HSE gives tellurium replacing chlorine (Te_Cl) (site 4 of 4) in rhombohedral Li3CuCl4 in R3m (substitution level 1/16) (remark: doubtful: it includes the strain energy of another functional's geometry) a ΔE_sub of 3.63 eV. PET-OMat-S (machine-learned potential) predicts that germanium replacing silicon (Ge_Si) (site 2 of 3) in orthorhombic Ca2Pt3PdSi4 in C222 (substitution level 1/12) has a ΔE_sub of 0.42 eV. SevenNet-l3i5 (machine-learned potential) gives gallium replacing platinum (Ga_Pt) (next to 8 Fe and 4 Pt) in orthorhombic Fe5Pt3 in Cmmm (substitution level 1/12) (remark: doubtful: it relaxed to a cell whose proportions differ from the given one's by over 8%) a ΔE_sub of 0.25 eV. DFT-LDA predicts that selenium replacing oxygen (Se_O) (site 5 of 6) in triclinic Bi2Ti4O11 in P-1 (substitution level 1/22) (remark: doubtful: it includes the strain energy of another functional's geometry) has a ΔE_sub of 6.21 eV. GGA-PBEsol gives tellurium replacing arsenic (Te_As) (site 3 of 5) in monoclinic In3Al3PAs5 in Pm (substitution level 1/10) (remark: doubtful) a ΔE_sub of 0.76 eV. WC predicts that ruthenium replacing rhodium (Ru_Rh) in cubic RhPdCuIn in F-43m (substitution level 1/8) (remark: doubtful: it includes the strain energy of another functional's geometry) has a ΔE_sub of 1.36 eV. PET-OMAD-S (machine-learned potential) gives aluminum replacing silicon (Al_Si) (next to 6 Sc and 3 Zr) in trigonal ScZrSi in P31m (substitution level 1/18) a ΔE_sub of 1.74 eV. PET-OMat-S (machine-learned potential) gives potassium replacing cesium (K_Cs) in monoclinic CsHF in C2/m (substitution level 1/8) a ΔE_sub of 0.02 eV.